Computed values

| Compound | Space group | System | Functional | Remark | Result |
|---|---|---|---|---|---|
| AgInSiSe4 | I-4 | - | PET-OMat-S (machine-learned potential) | - | frequency of the lowest Γ-point optical mode (negative values denote imaginary frequencies) 46.43 1/cm; average κL at room temperature 1.766 W/mK; lattice thermal conductivity κ⊥ (normal to c) at room temperature 1.745 W/mK; c-axis component of the lattice thermal conductivity tensor at room temperature 1.807 W/mK; κl,avg (300 K, no isotope scattering) 1.780 W/mK |
| Fe₂Sr₂OS₂Br₂ | #139 | - | PBEsol+SOC | - | net spin moment 0.86 μB per atom |
| InGeS | #129 | - | MACE-MPA-0 (machine-learned potential) | - | frequency of the lowest Γ-point optical mode (negative values denote imaginary frequencies) -47.66 1/cm |
| YC | R-3m | on the lattice of YB | GGA-PBEsol | without LO-TO splitting | top zone-centre optical mode 534 1/cm |
| CrPd2Zn | Fmmm | - | MACE-MPA-0 (machine-learned potential) | - | V/N 14.9 Å3/atom |
| KIrS2 | P-3m1 | - | PET-MAD-S 1.6 (machine-learned potential) | - | frequency of the lowest Γ-point optical mode (negative values denote imaginary frequencies) 92.66 1/cm |
| Al₃Co | #123 | - | PET-OMat-S (machine-learned potential) | - | C11 221.5 GPa; C12 83.71 GPa; C13 27.17 GPa; C33 156.8 GPa; C44 -19.67 GPa |
| YSc3In2N6 | P3m1 | +4.5% biaxial strain in the (10-10) plane, other dimensions held | r2SCAN+D3(BJ)-ATM+SOC | - | ΔE vs. the undeformed cell 67.41 meV per atom; average of the two in-plane principal stresses (tension taken as positive) 17.67 GPa |
| Ga₅In₃Sb₈ | #156 | - | r2SCAN+D3(BJ) | - | E_form -0.18 eV/atom |
| Ga₃Ru₂Y | #191 | - | GGA-PBEsol | - | frequency of the lowest Γ-point optical mode (negative values denote imaginary frequencies) 63.68 1/cm; phonon contribution to the basal-plane electrical resistivity at room temperature 63.29 micro-ohm cm; phonon contribution to the c-axis resistivity at room temperature 39.77 micro-ohm cm; electron-phonon coupling constant λ 0.746; electron mean free path (EMFP) at room temperature 3.188 nm |
| CuHSe | #2 | - | r2SCAN+D3(BJ) | - | E_form -0.03 eV/atom |
| TiSiO4 | Cmmm | at 15 GPa | PBE0 | - | calculated min. direct gap 3.470 eV |
| Ce₂N₂S | #164 | - | GGA-PBEsol | doubtful | average high-frequency dielectric constant 12.60; orientationally averaged refractive index in the long-wavelength limit 3.549 |
| TiZrTa₂Si₂ | #12 | - | vdW-DF-cx | - | average DOS within approximately ±0.4 eV of the Fermi level 0.629 states/eV per atom |
| Pb₃GeS₄ | #38 | - | GGA-PBEsol | - | frequency of the lowest Γ-point optical mode (negative values denote imaginary frequencies) -93.52 1/cm |
| AgAuCl₆ | #148 | - | WC | without LO-TO splitting | top zone-centre optical mode 299 1/cm |
| AuNaRbSb | #40 | - | r2SCAN+D4 | - | V/N 32.1 Å3/atom |
| AlB₂N₃ | #119 | at 6 GPa | GGA-PBEsol | - | V/N 7.1 Å3/atom |
| ZnMg₃Se₄ | #38 | (010) plane strained biaxially by -1% | optPBE-vdW | - | ΔE vs. the undeformed cell 1.265 meV per atom; average of the two in-plane principal stresses (tension taken as positive) -0.721 GPa |
| AlAgAu₂ | #166 | - | r2SCAN+D3(BJ) | - | E_form -0.18 eV/atom |
| Al₂In₂Sr₂Te₅Se₃ | #1 | - | PET-MAD-S 1.6 (machine-learned potential) | - | E_form -1.11 eV/atom |
| WTa₅ | #65 | - | r2SCAN+SOC | - | average DOS within approximately ±0.4 eV of the Fermi level 1.089 states/eV per atom |
| AlInPAs | #25 | (010) plane strained biaxially by -2.4% | r²SCAN | - | calculated E_gap 1.30 eV |
| ZnMo₄C₂P | #187 | - | HSE | - | average DOS within approximately ±0.2 eV of the Fermi level 0.340 states/eV per atom |
| ZnBaSi₃ | #107 | at the lattice parameters of BaZnAl₃ | GGA-PBEsol | - | calculated E_gap 0.00 eV |
| YBa₂O₃F | #129 | - | r²SCAN | - | hole effective mass mh* harmonically averaged over directions 1.206 m_0 |
| Cd₂Mg₃O₅ | #71 | - | GGA-PBEsol | without LO-TO splitting | top zone-centre optical mode 559 1/cm |
| SnSi7 | P3m1 | +2.4% biaxial strain in the (0001) plane | GFN1-xTB (tight binding) | - | calculated E_gap 0.16 eV |
| LiRuF6 | P312 | +2% biaxial strain in the (11-20) plane | DD-PBE0 | - | highest spin moment of any atom 1.980 μ_B |
| Mg₄Rb₂KCsSb₄ | #107 | - | GGA-PBEsol | doubtful | static k value 12.6 |
| CuBrCl | #10 | - | rev-vdW-DF2 | - | net spin moment 0.15 μB per atom |
| HfSrF₆ | #166 | - | LDA | - | average high-frequency dielectric constant 2.412; orientationally averaged refractive index in the long-wavelength limit 1.553; birefringence (ne − no) 0.028 |